Calculated properties

Formula; System; Functional; Remark; C_Q(⁶⁷Zn) [MHz]
amorphous InGaZnO4; "Zn atom (bonded to 4 O; to 5 O without the defect; 2.38 Å from the defect) at an O vacancy (charge +2; the missing O was bonded to 2 In, 1 Ga and 1 Zn; nearest metals Ga at 2.2 Å, Zn at 2.4 Å, In at 2.4 Å, In at 3.0 Å and Zn at 3.4 Å)"; HSE06 on r2SCAN geometries; "such values missed their lab check; a learned potential made the glass"; -20.9